Computed values

Sr2AuO2I (space group R-3m) was studied in DFT-r2SCAN, where its lowest optical phonon at the zone centre (negative if imaginary) equals 51.18 cm⁻¹, its mean electronic relative permittivity equals 3.909, its long-wavelength refractive index (mean over directions) equals 1.977 and its birefringence (extraordinary less ordinary index) equals 0.030.
Cs2TeN2 (space group R-3m) was studied in MACE-MPA-0 (machine-learned potential), where its lowest optical phonon at the zone centre (negative if imaginary) equals 27.64 cm⁻¹.
Within PET-OMAD-S (machine-learned potential), Cu4ZrTe4 (space group I-42m) (on the lattice of Cu4TiTe4) is found to have a lowest optical phonon at the zone centre (negative if imaginary) of 53.32 cm⁻¹.
FrAu3S2 (space group P-3m1) was studied in DFT-PBEsol, where its lowest optical phonon at the zone centre (negative if imaginary) equals 34.33 cm⁻¹, its mean electronic relative permittivity equals 5.936, its long-wavelength refractive index (mean over directions) equals 2.436 and its birefringence (extraordinary less ordinary index) equals -0.564.
ε-InSe (space group P-6m2) (+2.4% uniaxial strain along [0001]) was studied in r2SCAN+D3(BJ), where its lowest optical phonon at the zone centre (negative if imaginary) equals 14.08 cm⁻¹.
Within DFT-PBEsol, TaTi3Sb2P2 (space group P3m1) is found to have a lowest optical phonon at the zone centre (negative if imaginary) of 94.52 cm⁻¹.
Mg2Hf2GeO8 (space group C2) was studied in r2SCAN+D3(BJ)-ATM, where its lowest optical phonon at the zone centre (negative if imaginary) equals 94.86 cm⁻¹, its mean electronic relative permittivity equals 3.575 and its long-wavelength refractive index (mean over directions) equals 1.891.
Within DFT-r2SCAN, Hg3MgS4 (space group P-43m) is found to have a lowest optical phonon at the zone centre (negative if imaginary) of 19.51 cm⁻¹.
YGaH6 (space group R-3m) (+2% biaxial strain in (0001), no Poisson relaxation) was studied in DFT-HSE06, where its lowest optical phonon at the zone centre (negative if imaginary) equals -627.1 cm⁻¹.
Within PET-OMAD-S (machine-learned potential), TiTaNb2 (space group Fm-3m) (at the lattice parameters of TiTaMo2) is found to have a lowest optical phonon at the zone centre (negative if imaginary) of 150.2 cm⁻¹.
YTiN2 (space group R-3m) was studied in DFT-PBEsol, where its lowest optical phonon at the zone centre (negative if imaginary) equals 174.5 cm⁻¹.
InGaAl4N3P3 (space group Cm) (uniaxial strain ε = +3% along [100]) was studied in DFT-r2SCAN, where its lowest optical phonon at the zone centre (negative if imaginary) equals 96.31 cm⁻¹.
K5InO2S (space group P4/mmm) was studied in DFT-PBEsol, where its lowest optical phonon at the zone centre (negative if imaginary) equals -140.5 cm⁻¹.
Within DFT-r2SCAN, Rb2AcLaSe4 (space group P2/m) is found to have a lowest optical phonon at the zone centre (negative if imaginary) of 50.46 cm⁻¹, a mean electronic relative permittivity of 4.566 and a long-wavelength refractive index (mean over directions) of 2.137.
Rb2PtSe2 (space group Immm) (+3.6% isotropic strain within the (100) plane) was studied in B3LYP, where its lowest optical phonon at the zone centre (negative if imaginary) equals 36.93 cm⁻¹.
Within PET-OMat-S (machine-learned potential), RuIr2CuAl4 (space group P4mm) is found to have a lowest optical phonon at the zone centre (negative if imaginary) of 79.26 cm⁻¹.
Within SevenNet-0 (machine-learned potential), CoPt2NiSi2 (space group R3m) (-0.75% isotropic strain within the (0001) plane) (remark: doubtful: it relaxed to a cell whose proportions differ from the given one's by over 8%) is found to have a lowest optical phonon at the zone centre (negative if imaginary) of 76.96 cm⁻¹.
CaIrRh (space group Imma) was studied in DFT-HSE06, where its lowest optical phonon at the zone centre (negative if imaginary) equals 47.73 cm⁻¹.
RhAs (rhodium monoarsenide) (space group P6_3/mmc) was studied in DFT-HSE06, where its lowest optical phonon at the zone centre (negative if imaginary) equals 76.54 cm⁻¹.
Within DFT-PBEsol, ordered SrScIn0.75Ga0.25 (space group I4mm) (uniaxial strain ε = +1% along [110]) is found to have a lowest optical phonon at the zone centre (negative if imaginary) of 57.01 cm⁻¹.
LaHBrI (space group P63mc) was studied in PET-MAD-S 1.6+D3(BJ) (machine-learned potential), where its lowest optical phonon at the zone centre (negative if imaginary) equals 17.02 cm⁻¹.
ordered Cs0.5Li0.5H2N (space group Pm) was studied in PET-OMAD-S (machine-learned potential), where its lowest optical phonon at the zone centre (negative if imaginary) equals -495.8 cm⁻¹.
SrPbZnO2ICl (space group Cm) was studied in DFT-PBEsol, where its lowest optical phonon at the zone centre (negative if imaginary) equals 58.02 cm⁻¹, its mean electronic relative permittivity equals 4.776 and its long-wavelength refractive index (mean over directions) equals 2.186.
Sr2PbO4 (strontium orthoplumbate) (space group P2_1/m) (under an applied pressure of 4 GPa) was studied in DFT-PBEsol, where its lowest optical phonon at the zone centre (negative if imaginary) equals -142.2 cm⁻¹, its mean electronic relative permittivity equals 4.092 and its long-wavelength refractive index (mean over directions) equals 2.023.
LaLu2Cu (space group P4mm) was studied in DFT-r2SCAN, where its lowest optical phonon at the zone centre (negative if imaginary) equals 60.48 cm⁻¹.
Within PET-MAD-S 1.6 (machine-learned potential), Zr3N2 (space group R3m) is found to have a lowest optical phonon at the zone centre (negative if imaginary) of 85.99 cm⁻¹.
BaRhCoSb2 (space group I-4m2) was studied in DFT-PBEsol, where its lowest optical phonon at the zone centre (negative if imaginary) equals 51.69 cm⁻¹.
Within HSE12s+SOC, TiZn2Ga (space group P4/mmm) is found to have a lowest optical phonon at the zone centre (negative if imaginary) of 143.3 cm⁻¹.
Al2SnTe (space group I-42d) was studied in PET-MAD-S 1.6 (machine-learned potential), where its lowest optical phonon at the zone centre (negative if imaginary) equals 68.53 cm⁻¹, its mean lattice thermal conductivity at 300 K equals 18.90 W/(m K), its lattice thermal conductivity across the c axis at 300 K equals 19.30 W/(m K), its lattice thermal conductivity along the c axis at 300 K equals 18.10 W/(m K) and its mean lattice thermal conductivity at 300 K with a single isotope of each element equals 20.31 W/(m K).
Within DFT-PBEsol, chalcopyrite zinc silicon phosphide (uniaxial strain ε = -1% along [110]) is found to have a lowest optical phonon at the zone centre (negative if imaginary) of 99.80 cm⁻¹.
Within DFT-HSE06, Ti2N2S (space group I4/mmm) is found to have a lowest optical phonon at the zone centre (negative if imaginary) of 79.06 cm⁻¹.
Zr2TiCu (space group P4/mmm) (+3% biaxial strain in (100), no Poisson relaxation) was studied in DFT-r2SCAN, where its lowest optical phonon at the zone centre (negative if imaginary) equals 104.3 cm⁻¹.